Simulation summary

When an In atom (neighbours O at 2.00, 2.01, 2.20, 2.21 and 2.39 Å; nearest metal Zn at 3.08 Å; 3.88 Å from the defect) at an O vacancy (charge +2; the missing O was bonded to 2 Ga and 1 Zn; nearest metals Ga at 1.9 Å, Ga at 2.0 Å, Zn at 2.7 Å, Zn at 2.8 Å and Zn at 3.2 Å) in a-InGaZnO4 model prepared by cooling at 3 K/ps is calculated with DFT (r2SCAN) (remark: not checked against measurements; a learned potential made the glass; without the cell's charged background, about 0.2 eV higher per unit of positive charge; with the core hole its sign may differ), the In 1s BE shift (initial state only) vs. mean In BE of the defect-free film is 0.25 eV and the In 1s BE shift (initial state only, same atom, defective minus pristine) is 0.74 eV.
When a freestanding 0.94-nm-thick (110)-oriented thin film of Ta (tantalum metal) [Im-3m] (number of atomic layers: 4, T: 300 K, transport axis: [001]) is calculated with PBEsol on rescaled r2SCAN geometries (remark: not checked against measurements), the ballistic conductance per unit width at E − E_F = -0.2 eV is 21.9 G₀/nm, the ballistic conductance per unit width at E − E_F = -0.1 eV is 20.9 G₀/nm, the ballistic conductance per unit width at E − E_F = +0.1 eV is 17.9 G₀/nm and the ballistic conductance per unit width at E − E_F = +0.2 eV is 17.1 G₀/nm.
We ran rev-vdW-DF2 on the reaction CH3OH* → CH3* + OH* on Si-terminated C49-TiSi2(021) (axes a < c < b) (remark: a structure isn't fully relaxed; a lower path, on which other bonds change too, may exist) and found that its breaking C-O bond distance at the TS is 2.17 Å, its absolute value of the transition-state imaginary frequency, frozen slab is 176 cm-1, its net adsorbate charge at the transition state from Bader analysis is -0.60 e and its zero-point vibrational energy correction to the forward reaction barrier is -0.15 eV.
When the reaction OH* + aniline → NHPh* + H2O on methylated amorphous SiO2 with 2.8 × 10¹⁴ Si-CH3/cm² and 1.4 × 10¹⁴ OH/cm² (SiOCH model) (A = 1.45 nm², P = 10 Pa) is calculated with transition-state theory on HSE06-D3(BJ)//r2SCAN+rVV10 (remark: r2SCAN+rVV10 missed its lab check on sticking probabilities; one patch of a glass that a learned potential made; the slab may have a lower form; with estimated vibrations), the log10(net TOF / s⁻¹) at 150 °C, without competing reactions is -10.6, the log10(net TOF / s⁻¹) at 250 °C, without competing reactions is -8.9, the log10(net TOF / s⁻¹) at 350 °C, without competing reactions is -7.7 and the log10(net TOF / s⁻¹) at 450 °C, without competing reactions is -6.8.
When polar o-phase ZrO2 with Ce on 6.25% of cation sites, the dopants occupying neighbouring cation planes one after another, perpendicular to the Pca2_1 c axis (no applied stress or strain, modeled with a Zr30Ce2O64 cell) is calculated with DFT (PBEsol), the orientationally averaged static dielectric constant, clamped cell is 28.0, the static dielectric constant for E ∥ a (long axis), clamped cell is 23.7, the b-axis static k value at fixed strain is 30.0 and the ε_cc(0) at fixed strain, c being the polar axis is 30.4.
When strontium replacing hafnium in monoclinic hafnium dioxide is calculated with DFT (r2SCAN), the closest strontium–oxygen distance, charge state +2 is 2.30 Å, the Sr dopant offset from the lattice site at q = +2 is 0.77 Å, the closest strontium–oxygen distance, charge state 0 is 2.28 Å, the Sr dopant offset from the lattice site at q = 0 is 0.19 Å, the closest strontium–oxygen distance, charge state -1 is 2.27 Å and the Sr dopant offset from the lattice site at q = -1 is 0.16 Å.
When a freestanding ZrO2 membrane with (011) faces and 5 cation layers, derived from the antipolar orthorhombic Pbca polymorph (clean slab, indexed to a 10.1 × 5.3 × 5.1 Å bulk cell) is calculated with one-shot HSE06 on r2SCAN+rVV10 orbitals and geometries (remark: not checked against measurements), the surface formation energy (mean of both faces) is 1.59 J/m², the relative energy with the bulk monoclinic (P21/c) phase set to zero is 783.7 meV per cation and the energy of the uncleaved crystal above the bulk monoclinic phase (space group P21/c) is 54.5 meV per cation.
When COOH(ads) → CO2(ads) + H(ads) on the Cu(111) surface is calculated with r2SCAN+rVV10//rev-vdW-DF2 (remark: not checked against measurements), the reaction energy for separately adsorbed reactants and products is -0.43 eV.
When the reaction Ru(tmm)(CO)3 → Ru(tmm)(CO)2* + CO* (Ru(tmm)(CO)3 = tricarbonyl(trimethylenemethane)ruthenium) at a full inhibitor layer of CF3COOH (bound by CF3COOH → C2O2F3* + ½ H2; 5.6 per nm²) on bare TiN(100) (1.78 nm² cell, gas at 10 Pa) is calculated with transition-state theory on rev-vdW-DF2//r2SCAN+rVV10 (remark: not checked against measurements; from a constrained structure, not a true saddle; its electronic state is in doubt; the final products' energy is unknown; with estimated vibrations), the log10(net TOF / s⁻¹) at 150 °C, without competing reactions is -73.3, the log10(net TOF / s⁻¹) at 250 °C, without competing reactions is -59.7 and the log10(net TOF / s⁻¹) at 350 °C, without competing reactions is -50.5.
We ran r2SCAN+rVV10//rev-vdW-DF2 on RuO2* → RuO* + O* on Ru(0001) with 3.9 × 10¹⁴ O atoms/cm² present beforehand (in-plane cell area 1.02 nm²) (remark: the same calculation in rev-vdW-DF2 missed its lab check on clean surfaces' barriers; the layer rearranges into a higher form than its reference, and a lower one may exist; any barrier to entering the layer is left out) and found that its apparent activation barrier, referenced to the gas-phase reactant is -4.12 eV.
When YPdSi [Pmmn] (r2SCAN structure, axes a < c < b) is calculated with LAK, the ρ₀λ product along a (constant mean free path approximation) is 17.3 ×10⁻¹⁶ Ω m², the b-axis ρ₀λ figure of merit in the constant-mean-free-path approximation is 28.6 ×10⁻¹⁶ Ω m², the (ρ₀λ)_c, constant mean free path is 42.8 ×10⁻¹⁶ Ω m² and the ρλ product (constant mean free path, from the direction-averaged conductivity) is 25.9 ×10⁻¹⁶ Ω m².
We ran hybrid DFT (HSE06) on a stack of pseudomorphic In0.5Al0.5As on In0.5Ga0.5As(001) (interface 2) (remark: the alloy is an ordered stand-in; not checked against measurements) and found that its conduction band offset (CBM of In0.5Al0.5As less that of In0.5Ga0.5As) is 0.60 eV.
When perovskite BaTiO3:Ge (1 Ge_Ti per 8 f.u.) (R3m, fully optimized at zero pressure, pseudocubic axes ordered a ≤ b ≤ c, single-domain fixed-cell response at 0 K) is calculated with DFT (PBEsol) (remark: the same calculation in r2SCAN+rVV10 missed its lab check; the cell is polar, so this may be a frozen ferroelectric's response), the mean static dielectric constant ε_0 is 74.3, the static dielectric constant along a is 74.3, the static permittivity ε_b is 74.3 and the c-axis static dielectric constant is 74.3.
We ran scalar-relativistic Hartree-Fock on an isolated pair of neutral B and Kr atoms (lowest electronic state found, relative to the separate atoms) (remark: not checked against measurements) and found that its interaction energy at a separation of 2.6 Å is 0.438 eV, its interaction energy at a separation of 2.8 Å is 0.258 eV and its interaction energy at a separation of 3 Å is 0.149 eV.
We ran LAK on r2SCAN geometries on a Zn atom (bonded to 4 O; 3.53 Å from the defect) at interstitial H (charge -1; as H on metal; nearest metals In at 1.9 Å, In at 1.9 Å, In at 2.4 Å, Zn at 2.7 Å and In at 3.0 Å) in amorphous In-Ga-Zn-O (In:Ga:Zn = 10:1:1) (remark: such values missed their lab check; a learned potential made the glass; usually not the lowest form at this charge; the sign means little, as η is near 1) and found that its C_Q(⁶⁷Zn) is 22.3 MHz.
When a single Sn adatom on monolayer MoS2 is calculated with transition-state theory on r2SCAN+rVV10 (remark: this method missed its lab check on barriers; functionals disagree on its spin), the site-to-site jump frequency per path along the easiest direction at 25 °C is 1.6e+08 s⁻¹, the site-to-site jump frequency per path along the easiest direction at 100 °C is 7.3e+08 s⁻¹, the site-to-site jump frequency per path along the easiest direction at 250 °C is 4.1e+09 s⁻¹ and the site-to-site jump frequency per path along the easiest direction at 400 °C is 1.1e+10 s⁻¹.